Calculated properties

1. trigonal HfPt2S3Se3 [P3m1], Se-site Bi (Bi_Se) (site 2 of 3), site fraction 1/12: rVV10 (remark: doubtful) net magnetic moment of the simulation cell (spin only) 0.411 Bohr magnetons, largest atomic spin magnetic moment 0.105 Bohr magnetons
2. trigonal InGaAl4As6 [P3m1], neutral missing As atom (v_As) (site 3 of 6), supercell of 48 atoms: GGA-PBEsol (remark: doubtful: the moment doesn't fit the electron count, so bands are partly filled on this k-mesh) net magnetic moment of the simulation cell (spin only) 0.556 Bohr magnetons, largest atomic spin magnetic moment 0.049 Bohr magnetons
3. trigonal BaSrAl4O8 [P-31m], neutral interstitial Al (Al_i), supercell of 42 atoms: BEEF-vdW net magnetic moment of the simulation cell (spin only) 1 Bohr magnetons, largest atomic spin magnetic moment 0.124 Bohr magnetons
4. tetragonal Cs3CdBr5 [I4/mcm], Cd-site Ga (Ga_Cd), site fraction 1/4: r²SCAN net magnetic moment of the simulation cell (spin only) 1 Bohr magnetons, largest atomic spin magnetic moment 0.322 Bohr magnetons
5. tetragonal ZrGeO4 [I4_1/a], Zr-site Co (Co_Zr), 25% Co doping: LDA+U net magnetic moment of the simulation cell (spin only) 5 Bohr magnetons, largest atomic spin magnetic moment 3.143 Bohr magnetons
6. orthorhombic Ba4MnTaO8 [Cmmm], neutral H at an interstitial site (H_i), supercell of 28 atoms: mBEEF net magnetic moment of the simulation cell (spin only) 9 Bohr magnetons, largest atomic spin magnetic moment 4.458 Bohr magnetons
7. tetragonal zircon BiVO4 [I41/amd], Hf substituting for Bi, 1 in 6: MGGAC net magnetic moment of the simulation cell (spin only) 0.994 Bohr magnetons, largest atomic spin magnetic moment 0.432 Bohr magnetons
8. monoclinic Hf2TiGeO8 [P2/m], neutral F at an interstitial site (F_i), supercell of 24 atoms: MS0 net magnetic moment of the simulation cell (spin only) 1 Bohr magnetons, largest atomic spin magnetic moment 0.325 Bohr magnetons